Simulation summary

α-gallium nitride, F(i)-Sc(Ga), in its lowest form at each charge by r²SCAN (remark: not checked against measurements) → relaxation volume (charge -1, Fermi level at the valence band top) 13.5 Å³, relaxation volume (charge -1, Fermi level at the conduction band bottom) 7.7 Å³, slope of the formation energy with tensile biaxial strain in the (001) plane (charge -1, Fermi level at the valence band top) -249 meV/%, slope of the formation energy with tensile strain under uniaxial stress along [100] (charge -1, Fermi level at the valence band top, minimum over orientations) -87 meV/%, slope of the formation energy with tensile strain under uniaxial stress along [100] (charge -1, Fermi level at the valence band top, maximum over orientations) -78 meV/%
hydroxylated (0001) surface of α-Al2O3 with a bridging OH density of 15.3 nm⁻², reaction O-H* + Si2Cl6 → O-Si(SiCl3)Cl2* + HCl (first ligand exchange; SiCl3 = trichlorosilyl), 1.37 nm² cell by RPBE//r²SCAN+rVV10 (remark: r2SCAN+rVV10 missed its lab check on barriers; a more strongly bound state lies off this path) → activation barrier (largest rise from a minimum to a saddle) 1.08 eV
single Ir-for-Al substitution 2.1 Å under the mixed Al–Ru termination of RuAl(110) by r²SCAN+rVV10 on rescaled rev-vdW-DF2 geometries (remark: the same calculation in rev-vdW-DF2 missed its lab check on pure metals; the slab may have a lower magnetic state) → substitution energy (Ir taken from solid Ir, Al returned to solid Al) 2.20 eV, segregation energy (from the like site 4.2 Å deep, negative if this site is favored) -0.05 eV
amorphous SiO2 with 4.1 OH per nm², band of the bend of OH bonded to Si (the highest in wavenumber of 3 such; one mode per cell) at the reacting site after the step O-H* + O-MoOCl3* → (O)2MoOCl2* + HCl (earlier: MoOCl4 binds at O-H and loses Cl as HCl), 1.5 nm² cell by rev-vdW-DF2 (remark: not checked against measurements; one small patch, and a learned potential made the glass; the product may have lower forms) → infrared intensity (per cell, field normal to the surface) 2.7 km/mol